DFT results

monoclinic ScAgBaS$_3$ [P2$_1$/m], electrons as charge carriers / HSE06 with spin–orbit coupling / S at carrier concentration 1e+18 cm⁻³ and T = 300 K: -447 uV/K / S at carrier concentration 1e+19 cm⁻³ and T = 300 K: -254 uV/K / S at carrier concentration 1e+20 cm⁻³ and T = 300 K: -95 uV/K
orthorhombic CoMgCuO$_4$ [Imma], T = 300 K / r²SCAN+U / lattice thermal conductivity (κ$_l$) along [100]: 42 W/mK / LTC along the b-axis: 40 W/mK / lattice thermal conductivity κ$_l$ in the c direction: 40 W/mK
Sc5Co4Si10 [P4/mbm] / DFT (PBEsol) / ħΩ_p: 2.9 eV / Fermi velocity v$_F$ (rms): 0.33 ×10⁶ m/s / D(E$_F$) including both spins: 0.43 per eV per atom / electron-phonon coupling strength: 0.55 / electron-phonon coupling parameter for transport: 0.57 / median phonon energy weighted by α_tr²F(ω)/ω: 20 meV
rhombohedral ordered Mg$_2$Sn$_{0.5}$Si$_{0.5}$ [R$\bar{3}$m] / r2SCAN meta-GGA / average phonon frequency ⟨ω⟩: 195 1/cm / Debye temperature θ$_D$ from the average phonon frequency: 374 K / width of the largest phonon bandgap: 0 1/cm / zero-point energy: 36.3 meV/atom / c$_V$(298 K): 0.566 J g⁻¹ K⁻¹ [lab value: Mg2Sn0.5Si0.5 (alloy, Fm-3m): Debye temperature = 262 K (polycrystal, calorimetric, Sb-doped; from T3 term counting one oscillator per formula unit, low-temperature heat capacity)]
tetragonal ordered PtCd$_{0.5}$Zn$_{0.5}$ [P4/mmm], holes / r²SCAN with spin–orbit coupling (remark: The undoped crystal's own electrons and holes change the coefficient by 10 μV/K or more up to 10²¹ per cm³ at 300 K, up to 10²¹ at 600 K and up to 10²¹ at 900 K, and the second set's often at heavier doping and lower temperature too. Those values hang on the overlap, and on giving electrons and holes the same relaxation time) / S at carrier concentration 1e+18 cm⁻³ and T = 300 K: 0 uV/K / S at carrier concentration 1e+19 cm⁻³ and T = 300 K: 0 uV/K / S at carrier concentration 1e+20 cm⁻³ and T = 300 K: 0 uV/K / S at carrier concentration 1e+21 cm⁻³ and T = 300 K: 0 uV/K
cubic BiGa$_4$As$_3$ [P$\bar{4}$3m] / r²SCAN+rVV10 / √⟨u²⟩ per Cartesian component for Ga at 0 K: 0.044 Å / √⟨u²⟩ per Cartesian component for Bi at 0 K: 0.034 Å / √⟨u²⟩ per Cartesian component for As at 0 K: 0.041 Å
monoclinic ThTe$_2$I$_2$ [C2/m], T = 300 K / r²SCAN+rVV10 / lattice thermal conductivity (κ$_l$) along [100]: 0.85 W/mK / LTC along the b-axis: 1.2 W/mK / lattice thermal conductivity κ$_l$ in the c direction: 0.51 W/mK
monoclinic bismuth niobate [C2/c], T = 300 K / r2SCAN meta-GGA / lattice thermal conductivity (κ$_l$) along [100]: 1.8 W/mK / LTC along the b-axis: 1.5 W/mK / lattice thermal conductivity κ$_l$ in the c direction: 1.9 W/mK
orthorhombic WY$_3$B$_7$ [Cmcm], electrons as charge carriers / r²SCAN with spin–orbit coupling (remark: The undoped crystal's own electrons and holes change the coefficient by 10 μV/K or more up to 10²¹ per cm³ at 300 K, up to 10²¹ at 600 K and up to 10²¹ at 900 K, and the second set's often at heavier doping and lower temperature too. Those values hang on the overlap, and on giving electrons and holes the same relaxation time. r2SCAN can close a real gap. HSE06 gives these bands no gap) / S at carrier concentration 1e+18 cm⁻³ and T = 300 K: -19 uV/K / S at carrier concentration 1e+19 cm⁻³ and T = 300 K: -20 uV/K / S at carrier concentration 1e+20 cm⁻³ and T = 300 K: -24 uV/K / S at carrier concentration 1e+21 cm⁻³ and T = 300 K: -26 uV/K
monoclinic Sb$_4$O$_5$Cl$_2$ [P2$_1$/c], electrons as charge carriers / r²SCAN with spin–orbit coupling / S at carrier concentration 1e+18 cm⁻³ and T = 600 K: -636 uV/K / S at carrier concentration 1e+19 cm⁻³ and T = 600 K: -438 uV/K / S at carrier concentration 1e+20 cm⁻³ and T = 600 K: -250 uV/K / S at carrier concentration 1e+21 cm⁻³ and T = 600 K: -104 uV/K
orthorhombic Ag$_2$SiSe$_3$ [Cmc2$_1$] / r²SCAN+rVV10 and r²SCAN / elastic stiffness C44: 10.0 GPa / elastic stiffness C55: 13.8 GPa / elastic stiffness C66: 12.5 GPa
monoclinic GaLa$_2$N$_3$ [C2/c] / r2SCAN meta-GGA / √⟨u²⟩ per Cartesian component for La at 298 K: 0.074 Å / √⟨u²⟩ per Cartesian component for Ga at 298 K: 0.064 Å / √⟨u²⟩ per Cartesian component for N at 298 K: 0.089 Å
Ga2Te3 [Imm2], at 600 K / r²SCAN+rVV10 / median speed of the phonons responsible for heat conduction along the hardest heat-flow direction: 1.0 km/s / median lifetime of heat-carrying phonons along the direction of lowest thermal conductivity: 11 ps
orthorhombic zinc selenate [Cmcm] / r2SCAN meta-GGA / hull distance: 0.0 meV/atom / E$_{coh}$ per atom: 3.59 eV per atom / density: 4.75 g/cm3
rhombohedral ferrous orthosilicate [R$\bar{3}$], T = 600 K / r²SCAN+U / isochoric volumetric heat capacity: 3.74 MJ/(m³ K)
hexagonal V$_3$Ca$_2$O$_8$ [P6$_3$] / r²SCAN+U / shortest V–O bond length: 1.77 Å / shortest Ca–O bond length: 2.16 Å